Simulation summary

At the HSE06 level, an iridium-on-gallium substitution in monoclinic Ga2O3 (on the Ga site with 6 O neighbours at a mean 2.00 Å, net spin 1 μB at charge +1 and 0 μB at charge 0) (remark: such barriers missed their lab check, and real ones can be far lower) shows a classical activation energy for electron capture at charge +1, from the CC diagram of 0.39 eV and a Marcus barrier for conduction-band electron capture by the +1 charge state of 0.39 eV.

According to r2SCAN on HSE06 geometries, F on O's site next to interstitial F in monoclinic ZrO2 in P21/c (charge -1, spin 1/2, on the O site with 3 Zr at a mean 2.09 Å, about C1 symmetry, nucleus: Zr with 6 O at 2.13 to 2.30 Å and 2 F at 2.31 to 2.52 Å, with the most spin) has an atomic spin population (Voronoi partitioning) of 0.444 electrons.